crystal	symmetry	method	energy of formation [eV per atom]
monoclinic Ba1 O9 V4	P2/c	r²SCAN+U	-2.7
Al2CTe	I-42d	HSE06+D3	-0.2
cubic Pt1 Sb1 Te1	P2₁3	r²SCAN+rVV10	-0.4
tetragonal Cu1 Ge1 In1 S4	I-4	DFT (r2SCAN)	-0.5
orthorhombic Ca2 La1	Cmcm	DFT (r2SCAN)	0.0
tetragonal Ca1 Mg3 N4 Si1	I4₁/a	hybrid DFT (HSE06)	-1.1
orthorhombic B2 Co1 Mo2	Immm	DFT (r2SCAN)	-0.5
La2CdGe3	Fmmm	DFT (r2SCAN)	-0.7
orthorhombic Mg2 Pt1 Y1	Cmcm	DFT (r2SCAN)	-0.8
tetragonal Ca1 F4 Zn1	I4₁/a	DFT (PBEsol)	-3.1
orthorhombic In1 Sc1 Sn1	Cmcm	DFT (r2SCAN)	-0.4
BaSe3	P-421m	DFT (r2SCAN)	-1.2
monoclinic Ag2 Mn1 Ni1 O4	P2/m	r²SCAN+U	-1.2
monoclinic Br4 Mn1	C2/c	r²SCAN+U+rVV10	-0.6
rhombohedral Ba1 Cs4 O18 V6	R3c	r²SCAN+U	-2.5
hexagonal Al1 C2 Nb4	P6₃/mmc	DFT (PBEsol)	-0.6
monoclinic C2 O3 Sc6	C2/m	DFT (r2SCAN)	-2.2
zircon-type thorium orthogermanate	-	DFT (r2SCAN)	-3.0
hexagonal Cr1 Nb3 S6	P6₃22	DFT (r2SCAN)	-1.3
tetragonal Al2 Ge1 N4 Zn1	I-42m	r²SCAN+D4	-1.0
ZrSnF6	P2/c	PBE0	-3.3
monoclinic Cr2 O11 P3	C2/c	r²SCAN+U	-2.4
cubic Cr3 N1 Nb3	Fd-3m	DFT (r2SCAN)	-0.3
cubic Cr4 S8 Sn1	F-43m	DFT (r2SCAN)	-0.9